crystal; case; functional; remark; formation energy relative to 0.875 perovskite BaTiO3 + 0.125 perovskite PbTiO3 [meV per formula unit]
perovskite BaTiO3 with 1 Pb for Ba in 8 formula units; stress-free; HSE06 on r2SCAN+rVV10 geometries; not checked against measurements; 17.4